Simulation summary

DFT-HSE06 run on FeLa2C2 (C2/m) finished: computed band gap = 0.0 eV